Calculated properties

intermetallic Au5Ni in P4/mmm
functional: EAM (force field)
minimum optical phonon frequency ω_min at the Γ point (imaginary modes negative): 43.65 cm⁻¹

intermetallic ZrIr2Ni in P4/mmm
functional: PET-OMat-S (machine-learned potential)
minimum optical phonon frequency ω_min at the Γ point (imaginary modes negative): 124.5 cm⁻¹

akimotoite (MgSiO3), applied [11-20]–[0001] shear of +2.25%
functional: MACE-MPA-0 (machine-learned potential)
minimum optical phonon frequency ω_min at the Γ point (imaginary modes negative): 263.2 cm⁻¹

3R-TaSe2 in R3m, +3% shear strain between [1-100] and [11-20]
functional: rVV10
minimum optical phonon frequency ω_min at the Γ point (imaginary modes negative): 128.4 cm⁻¹

Zn4BiTeSBr in I-4m2
functional: MACE-MPA-0 (machine-learned potential)
minimum optical phonon frequency ω_min at the Γ point (imaginary modes negative): -63.38 cm⁻¹

Sn7GeAs8Se8 in P2
functional: rVV10
minimum optical phonon frequency ω_min at the Γ point (imaginary modes negative): 19.74 cm⁻¹

Sr3La4O9 (strontium lanthanum oxide) in R32
functional: r2SCAN
minimum optical phonon frequency ω_min at the Γ point (imaginary modes negative): -58.29 cm⁻¹
one-third of the trace of the high-frequency dielectric tensor: 3.804
directionally averaged long-wavelength refractive index: 1.950
refractive index difference n_e − n_o: -0.004

Al7P2As3Sb2 in R3m, +1.5% equibiaxial strain in (10-10)
functional: r2SCAN
minimum optical phonon frequency ω_min at the Γ point (imaginary modes negative): 38.20 cm⁻¹

tetragonal YOF in P4/nmm, applied [110]–[001] shear of +3%
functional: PBEsol
minimum optical phonon frequency ω_min at the Γ point (imaginary modes negative): 127.9 cm⁻¹
one-third of the trace of the high-frequency dielectric tensor: 3.453
directionally averaged long-wavelength refractive index: 1.858
measured: unstrained YOF (tetragonal, P4/nmm): refractive index 1.728 (at 589 nm, middle principal value)

intermetallic HfScCu in P4/nmm
functional: PBEsol
minimum optical phonon frequency ω_min at the Γ point (imaginary modes negative): 79.50 cm⁻¹
300 K lattice-scattering resistivity in the basal plane: 46.03 micro-ohm cm
phonon-limited electrical resistivity ρ_c at 300 K: 103.3 micro-ohm cm
electron-phonon coupling constant λ: 0.670
electronic MFP λ_e (T = 300 K): 2.188 nm

KO2Cl in C2/c
functional: PBEsol
minimum optical phonon frequency ω_min at the Γ point (imaginary modes negative): 23.18 cm⁻¹
one-third of the trace of the high-frequency dielectric tensor: 2.325
directionally averaged long-wavelength refractive index: 1.525

Hf2PbC in P63/mmc, -0.75% biaxial strain in the (0001) plane
functional: PET-MAD-S 1.6 (machine-learned potential)
minimum optical phonon frequency ω_min at the Γ point (imaginary modes negative): 45.33 cm⁻¹

Li2SrSiTe4 in I222
functional: PBEsol
minimum optical phonon frequency ω_min at the Γ point (imaginary modes negative): 46.98 cm⁻¹

intermetallic VCu2 in Immm
functional: PBEsol
minimum optical phonon frequency ω_min at the Γ point (imaginary modes negative): 131.8 cm⁻¹

AlLuO3 (aluminum lutetium oxide) in P-6m2
functional: r²SCAN+D3(BJ)
minimum optical phonon frequency ω_min at the Γ point (imaginary modes negative): 135.9 cm⁻¹
one-third of the trace of the high-frequency dielectric tensor: 3.134
directionally averaged long-wavelength refractive index: 1.770
refractive index difference n_e − n_o: 0.196
measured: AlLuO3 (Pnma): refractive index 1.94 (single crystal, at 365 nm, Ce-activated)

MgHgTe2 (magnesium mercury telluride) in P3m1, at p = 2 GPa
functional: r2SCAN
minimum optical phonon frequency ω_min at the Γ point (imaginary modes negative): 22.98 cm⁻¹
directionally averaged lattice thermal conductivity κ_L at 300 K: 1.471 W/(m·K)
lattice thermal conductivity perpendicular to the c axis at 300 K: 1.703 W/(m·K)
phonon thermal conductivity along the c-axis at 300 K: 1.008 W/(m·K)
mean κ_lat of the monoisotopic crystal at T = 300 K: 1.479 W/(m·K)